Within DFT (PBEsol), CoRhNi6Cu6 (Pm) is found to have a volume per atom of 11 A^3/atom.